S1 Se1 Te2 Zn4 [Ama2] by HSE06 → energy relative to the I-4 order 7.280 meV/atom
CaMgPb2P4 [I-42m] by PBEsol → energy relative to the I-4 order 23.87 meV/atom
Cu₂InBSe₄ [Fmm2, no. 42] by revTPSS (remark: doubtful: it includes the strain energy of another functional's geometry) → energy relative to the I-4 order -5.469 meV/atom
ZnGa2Po4 [Aem2] by PBEsol+D3 (remark: doubtful: it includes the strain energy of another functional's geometry) → energy relative to the I-4 order 8.257 meV/atom
Ag$_{2}$Cl$_{4}$Zn [Ama2] by CAM-B3LYP (remark: doubtful: it includes the strain energy of another functional's geometry) → energy relative to the I-4 order 40.31 meV/atom
Cu$_{2}$GeS$_{4}$Zn [Aem2] by PBEsol → energy relative to the I-4 order 7.784 meV/atom
Hg2MgZnSe4 [Fmm2] by PBEsol → energy relative to the I-4 order 2.050 meV/atom
Li2TlGaSe4 [Aem2] by CAM-B3LYP (remark: doubtful: it includes the strain energy of another functional's geometry) → energy relative to the I-4 order 35.82 meV/atom
GeSi$_{6}$Sn [P1] by HSE06 (remark: doubtful: it includes the strain energy of another functional's geometry) → energy relative to the I-4 order -1.721 meV/atom